Computed values

At the HSE06 level, ZnSe (zinc monoselenide) (R3m, #160) shows a calculated Eg (direct) of 2.369 eV. Experiment gives ZnSe (F-43m) a band gap of 2.8 eV (0 K).